DFT results

clean Mo(110) surface, surface Mo atom (bonded to H and 10 Mo, and to C and Hf of the adsorbate; 0.1 Å above the adsorbate-free surface's top heavy atom; one of 2 alike) beside reacted HfCp2Me2 (split into C11H13Hf (on Mo) and CH3 (on Mo)), surface concentration Γ = 0.89 nm⁻² by r2SCAN on r2SCAN+rVV10 geometries (remark: other products may be lower) → Bader charge of Mo (ground state) 0.10 e, Bader charge of Mo (with the core hole, counting its charge) -0.35 e